First-principles data

| compound | symmetry | system | functional | result |
|---|---|---|---|---|
| Zr2N2S | P63/mmc, #194 | uniaxial ε_[1-100] = +3%, ε_⊥ = 0 | r2SCAN | lowest optical phonon at the zone centre (negative if imaginary) 61.93 cm⁻¹; mean electronic relative permittivity 8.526; long-wavelength refractive index (mean over directions) 2.920 |
| ZrNbCN | P4/mmm, #123 | biaxially strained by +1.2% in the (001) plane | PBEsol | lowest optical phonon at the zone centre (negative if imaginary) 196.3 cm⁻¹ |